First-principles data

compound; space group; case; functional; remark; result
freestanding (001)-oriented tetragonal HfO2 (P42/nmc) thin film with a thickness of 6 cation layers; -; indexed on a 3.6 × 3.6 × 5.2 Å cell, at +1.5% biaxial strain, bare; r2SCAN on r2SCAN+rVV10 geometries; "not checked against measurements; it may have no barrier to the lower form; only metastable"; "γ_surf (mean of both faces, relative to the equally strained crystal) 1.40 J/m²; energy with respect to strain-free monoclinic bulk (P21/c) 549.0 meV per cation; absolute vacuum-level difference between the two surfaces 0.00 eV"
removal of one fluorine atom from an isolated AlFCl molecule to leave AlCl; -; -; ωB97M-V//ωB97X-D3(BJ); not checked against measurements; bond dissociation energy D_0 4.43 eV
the reaction Ru(CH2CHCHCH2)(PhEt)(g) + 16 O2(g) → Ru(s) + 12 CO2(g) + 8 H2O(g); -; PhEt: ethylbenzene; CCSD(T) with measured sublimation enthalpies; -; reaction enthalpy ΔH at T = 298 K -71.55 eV
P21/c Hf0.5Zr0.5O2 co-doped with 6.25% Gd and 6.25% Ga on the cation sublattice, charge-compensated by vacancies on 3.12% of O sites; -; stress-free, one quasi-random Hf14Zr14Gd2Ga2O62 cell; DFT (r2SCAN); not checked against measurements; energy difference from the polar Pca2_1 phase, E − E(Pca2_1) -36.2 meV per formula unit
wurtzite GaN; -; sodium-on-gallium substitution, in its lowest form at each charge; hybrid DFT (HSE06); not checked against measurements; "change in defect formation energy at -1.5% volumetric strain under hydrostatic deformation, charge state -1, Fermi level at the VBM 158 meV; change in defect formation energy at +1.5% volumetric strain under hydrostatic deformation, charge state -1, Fermi level at the VBM -160 meV; change in defect formation energy at -2% biaxial strain in the (001) plane for charge state -1, with the Fermi level at the VBM 231 meV; change in defect formation energy at +2% biaxial strain in the (001) plane for charge state -1, with the Fermi level at the VBM -448 meV; formation enthalpy change of the defect in charge state -1 with uniaxial loading along [100] to -1% strain, preferred orientation, Fermi energy at the valence-band edge -4 meV; formation enthalpy change of the defect in charge state -1 with uniaxial loading along [100] to +1% strain, preferred orientation, Fermi energy at the valence-band edge -102 meV"
reaction RhF2(NH2)(g) + e⁻ → RhF(NH2)(g) + F⁻(g); -; -; ωB97M-V//ωB97X-D3(BJ); "not checked against measurements; a ground state's spin is unsure"; thermochemical threshold E_th(0 K) 0.08 eV
antipolar Pbca-Hf0.5Zr0.5O2 with 12.5% of the host cations replaced by scandium and 3.12% of the oxygen sites left vacant to compensate; -; stress-free, one quasi-random Hf14Zr14Sc4O62 cell; r2SCAN+rVV10; not checked against measurements; energy difference from the polar Pca2_1 phase, E − E(Pca2_1) -6.2 meV per formula unit
amorphous In-Ga-Zn oxide (In:Ga:Zn = 1:2:1); -; "O atom (bonded to 2 In and 1 Ga; to 2 In and 2 Ga without the defect; 2.67 Å from the defect) at interstitial H (charge -1; as H on metal; nearest metals Ga at 1.6 Å, Zn at 2.1 Å, Ga at 2.7 Å, Ga at 3.1 Å and Ga at 3.2 Å)"; LAK on r2SCAN geometries; "such values missed their lab check; a learned potential made the glass; usually not the lowest form at this charge; includes a lasting rearrangement of the glass; the sign means little, as η is near 1"; nuclear quadrupole coupling constant C_Q of ¹⁷O -2.74 MHz
alpha-Ga2O3; R-3c; Fe on Ga's site; DD-RSH-CAM; -; "d_min(Fe–O), q = +3 1.92 Å; Fe off-site displacement, q = +3 0.22 Å; d_min(Fe–O), q = +2 1.92 Å; Fe off-site displacement, q = +2 0.22 Å; d_min(Fe–O), q = +1 1.93 Å; Fe off-site displacement, q = +1 0.14 Å"
indium zinc oxide (amorphous, 1 In per 1 Zn); -; "O atom (of a hydroxyl; neighbours In at 2.19 Å (which has 5 O), In at 2.48 Å (6 O), In at 2.56 Å (6 O); H at 0.969 Å; 0.97 Å from the defect) at interstitial H (charge +1; as a hydroxyl; nearest metals Zn at 2.3 Å, Zn at 2.5 Å, In at 2.6 Å, Zn at 2.9 Å and In at 2.9 Å)"; r2SCAN with a full core hole; "such values missed their lab check; a learned potential made the glass"; "oxygen K-edge absorption threshold shift ΔE relative to the same atom in the absence of the defect 1.92 eV; O K-edge XAS centroid shift vs. the same atom in the defect-free structure 1.19 eV"
fluorinated bixbyite In2O3(111) with 3.4 F/nm²; -; reaction In(HCOO)* + F* + HCOOH(g) → In(HCOO)2* + HF(g) at a top In atom (originally bonded to 3 O and 3 F), 1.78 nm² cell; r2SCAN+rVV10; "not checked against measurements; a state may be metastable"; reaction energy of the ligand uptake step 0.00 eV
V_O near the a-Al2O3/a-In3GaZn2O8 interface; -; 2.1 Å into the amorphous Al2O3 from interface 2, at a site bonded to 2 Al; TASK; "one site in one model; a metastable level in HSE06; the same calculation in HSE06 missed its lab check"; (+1/0) charge transition level above the VBM of amorphous In3GaZn2O8 1.84 eV
tetragonal CdY2Ge2; P4/mbm, tetragonal; r2SCAN structure; hybrid DFT (HSE06); -; v_F (Fermi-surface average) 6.12 ×10⁵ m/s
amorphous InGaZnO_x (In/Ga/Zn molar ratio 1/1/2); -; "Ga atom (neighbours O at 1.81, 1.84 and 1.85 Å; H at 1.66 Å; nearest metal Zn at 2.98 Å; 1.66 Å from the defect) at an O vacancy holding one H (charge +1; as H on metal; the missing O was bonded to 1 Ga and 2 Zn; nearest metals Ga at 1.8 Å, Zn at 2.0 Å, Zn at 2.5 Å, Zn at 3.5 Å and Zn at 3.7 Å)"; LAK ΔSCF on r2SCAN geometries; "not checked against measurements; a learned potential made the glass; without the cell's charged background, about 0.2 eV higher per unit of positive charge"; Ga 2p core-level shift (CLS) from the mean Ga binding energy in the pristine film 0.41 eV
underdense amorphous InGaZnO4 of density 5.24 g/cm³; -; "O atom (bonded to 2 Ga and 1 Zn; 2.95 Å from the defect) at an O vacancy holding one H (charge +1; as H on metal; the missing O was bonded to 2 Ga and 1 Zn; nearest metals Ga at 1.8 Å, Zn at 2.0 Å, Ga at 2.7 Å, Zn at 3.1 Å and Zn at 3.6 Å)"; DFT (r2SCAN); "not checked against measurements; a learned potential made the glass; without the cell's charged background, about 0.2 eV higher per unit of positive charge; with the core hole its sign may differ"; "initial-state O 1s binding energy relative to the average for oxygen in the defect-free film -0.09 eV; initial-state O 1s core-level binding energy shift relative to the same atom in the defect-free structure -0.08 eV"
bare Mo(110); -; "O atom (bonded to Ru, and to 3 Mo of the surface; one of 3 alike) of intact adsorbed RuO4, coverage 0.89 per nm²"; PBEsol ΔSCF on r2SCAN+rVV10 geometries; "not checked against measurements; partly dissociated, with a bond stretched by over 18%; at best metastable, as a reacted form is lower"; O 1s binding energy shift relative to O bonded to Ru in gas-phase RuO4 (work function of the adsorbate-free surface added) -3.50 eV
amorphous In-Ga-Zn oxide (In:Ga:Zn = 4:2:3); -; O atom (bonded to 1 In and 2 Ga at 1.83 to 2.15 Å), defect-free, quenched sample 1; LAK on r2SCAN geometries; "such values missed their lab check; a learned potential made the glass"; nuclear quadrupole coupling constant C_Q of ¹⁷O -2.80 MHz
zinc-blende ZnS; F-43m; As on S's site, in the growth that favours it most, with chemical potentials relative to the elements of -0.22 eV for As and -1.75 eV for S; r2SCAN with HSE06 band edges; not checked against measurements; "formation energy at the VBM for charge state +2 0.90 eV; formation energy at the VBM for charge state +1 0.79 eV; formation energy at the VBM for charge state -1 2.50 eV; formation energy (E_F = E_g/2) 0.81 eV"
the gas-phase abstraction TiCl4 + H → TiCl3 + HCl; -; -; transition-state theory with Eckart tunneling on ωB97M-V//ωB97X-D3(BJ); not checked against measurements; "decadic logarithm of the reaction rate constant in cm³ per molecule per second at 100 °C in the high-pressure limit -13.9; decadic logarithm of the reaction rate constant in cm³ per molecule per second at 200 °C in the high-pressure limit -13.1; decadic logarithm of the reaction rate constant in cm³ per molecule per second at 300 °C in the high-pressure limit -12.5; decadic logarithm of the reaction rate constant in cm³ per molecule per second at 400 °C in the high-pressure limit -12.0"
diamond cubic Si; Fd-3m, cubic; substitutional manganese atom, charge 0, spin 3/2, about C3v symmetry, nucleus: Mn with 4 Si at 2.42 to 2.48 Å, part of the defect and with the most spin; hybrid DFT (HSE06); "transition-metal guests' couplings missed their lab check; may be spin-contaminated; the orbital term is left out, and may be large"; "isotropic hyperfine constant a of ⁵⁵Mn -44.0 MHz; ⁵⁵Mn anisotropic hyperfine coupling b (A∥ = a + 2b) 15.9 MHz"
a single Ru adatom on Cu(111) with Zn in a quarter of its top layer; -; -; transition-state theory on RPBE with r2SCAN+rVV10's prefactor; "not checked against measurements; the added element's arrangement is assumed; only a scale, as the barrier is under 3 kT"; hopping rate per path in the easiest direction at 400 °C 1.1e+11 s⁻¹
MgO; Fm-3m; vacancy on O's site, neutral; HSE06 (partly with r2SCAN force constants) + T-matrix and Boltzmann transport; "the same calculation in r2SCAN missed its lab check; the change in the bonds probably reaches beyond the atoms calculated; a lower structure may have been missed; this charge state may not be the stable one"; "κ_lat(300 K) at a defect concentration of 1×10¹⁷ cm⁻³ 54.9 W/m·K; lattice thermal conductivity κ_L (300 K, 1e18 defects/cm³) 54.8 W/m·K; lattice thermal conductivity at 300 K for a defect concentration of 1 × 10¹⁹ cm⁻³ 54.4 W/m·K; κ_L at 300 K with 1 × 10²⁰ defects/cm³ 50.9 W/m·K; 300 K lattice thermal conductivity at a defect density of 1E21 cm-3 35.4 W/m·K"
gas-phase reaction Al(N(CH3)2)I2 → Al(N(CH3)2)I + I; -; -; r2SCAN+rVV10//PBE0-D3(BJ); not checked against measurements; molar enthalpy of reaction at 298 K 329.0 kJ/mol
amorphous InGaZnO_x (In/Ga/Zn molar ratio 1/3/6); -; "O atom (bonded to 1 In, 1 Ga and 2 Zn; 3.81 Å from the defect) at interstitial H (charge -1; as a hydroxyl; nearest metals Zn at 2.5 Å, Ga at 2.5 Å, In at 2.6 Å, Zn at 2.6 Å and Zn at 2.9 Å)"; HSE06 on r2SCAN geometries; "such values missed their lab check; a learned potential made the glass; metals trap two of the electrons, and in HSE06 such forms are almost never as stable as charge +1; includes a lasting rearrangement of the glass"; nuclear quadrupole coupling constant C_Q of ¹⁷O 3.26 MHz